| formula | symmetry | case | theory | remark | result |
|---|---|---|---|---|---|
| AlB$_{5}$P$_{5}$As | Pm | neutral phosphorus vacancy defect (v$_\text{P}$) (site 2 of 5), 24-atom cell, from the pure elements | SevenNet-l3i5 (machine-learned potential) | doubtful: the cell, or its vacuum, may be too small for this result | formation energy 4.40 eV |
| D022 TaPd$_{3}$ | - | magnesium incorporated on the palladium sublattice (Mg$_\text{Pd}$) (site 1 of 2), 1 in 27 | HSE06 | - | substitution energy 0.76 eV |
| SnTe$_{3}$ | P4/nmm | (100)-oriented surface, 8.8 Å film | r2SCAN | doubtful: the cells may differ in a second way, such as a distortion that only some of them made, so their differences needn't come from the stated change | E$_{vac}$ − E$_{F}$ 4.54 eV |
| BaPbZr2O6 | Cm | Cl substituting for O (site 2 of 4), 1 in 24 | HSE06 | - | calculated widest DOS gap near the Fermi level E$_{F}$ 4.594 eV; calculated energy of the lowest unoccupied state relative to the highest occupied state 0.000 eV |
| In4GaPAs4 | Cm | - | r2SCAN+rVV10 | - | heat of formation -0.37 eV atom⁻¹ |
| SrPdSb | I4$_{1}$md | (100)-oriented surface, 6.7 Å film | LDA | doubtful | DOS near E$_{F}$ (about ±0.2 eV) 0.705 states/eV per atom |
| Sn$_{2}$Ge$_{3}$ | C2/m | antimony incorporated on the germanium sublattice (Sb$_\text{Ge}$) (site 2 of 3), 1 in 18 | SOGGA11 | doubtful: it includes the strain energy of another functional's geometry | substitution energy 0.48 eV |
| Zr3Al2 | P42/mnm | - | r2SCAN | - | volume per atom 20.5 Å³ per atom |
| RhSe2O8 | C2/m | - | PBEsol+DMFT | - | largest screened d-shell local moment in the paramagnetic phase 0.846 Bohr magnetons; max. d-shell μ$_{inst}$ 1.436 Bohr magnetons |
| HfCu$_{8}$In$_{3}$ | Cm | - | r2SCAN+SOC | - | DOS near E$_{F}$ (about ±0.4 eV) 0.261 states/eV per atom |
| NaCl-type MnN | - | lead incorporated on the manganese sublattice (Pb$_\text{Mn}$), 1 in 16 | SCAN+rVV10 | not the ground state | DOS near E$_{F}$ (about ±0.4 eV) 0.386 states/eV per atom; DOS spin polarization near E$_{F}$ 35.88 %; largest local magnetic moment (spin contribution) 3.731 Bohr magnetons |
| La$_{3}$AuAg$_{3}$ | Imm2 | - | PBEsol | - | Debye temperature from elastic wave velocities 161.7 K |
| Cu$_{2}$LaSbO$_{2}$SSe | Imm2 | - | SevenNet-l3i5+D3(BJ) (machine-learned potential) | - | incompressibility 87 GPa |
| CsRbAuP | P21/m | K substituting for Rb, 1 in 8 | rMS-RPBEl | doubtful: it includes the strain energy of another functional's geometry | substitution energy -0.02 eV |
| In$_{4}$N$_{2}$PAs | Pmm2 | sulfur incorporated on the phosphorus sublattice (S$_\text{P}$), 1 in 4 | N12 | - | calculated energy of the lowest unoccupied state relative to the highest occupied state 0.000 eV |
| alpha-CaB2H8 | Fddd | neutral H vacancy (site 1 of 2), 44-atom cell | PBEsol | - | total magnetic moment per cell 1 Bohr magnetons |